DFT results

PBEsol (partly with r2SCAN force constants) + T-matrix run on 3C-SiC (space group F-43m), Zr on C's site, neutral, Zr relaxed off the site, like an interstitial beside a vacancy (remark: not checked against measurements; from a small supercell, whose images affect the defect strongly) finished: resonant frequency of phonon–defect scattering = 2.8 THz